DFT results

r2SCAN run on Ru solute atom at the [1-10]-axis Σ11 symmetric tilt CSL boundary on the (113) plane of fcc Cu, areal solute density 1/0.85 nm⁻² (remark: only its sign was checked against measurements) finished: solute-induced change in the work of separation per solute atom in the Rice-Wang model, lowest-energy site on either fracture surface (negative = embrittling) = 0.03 eV, change in the Griffith work of interfacial separation due to the solute (most stable site on either fracture surface) = 0.01 J m⁻²
harmonic transition-state theory on optB88-vdW//rev-vdW-DF2 run on CCC* + C* formation from the star isomer of C4* on the (211) surface of rhodium, star-C4: three bare carbon atoms around a fourth (remark: the same calculation in rev-vdW-DF2 missed its lab check on barriers) finished: log10(k_1/s⁻¹), forward step, T = 200 °C = 8.4, log10(k_1/s⁻¹), forward step, T = 300 °C = 9.2, log10(k_1/s⁻¹), forward step, T = 400 °C = 9.9, log10 of the reverse rate constant in s⁻¹ at 300 °C, per site at unit coverages = -1.5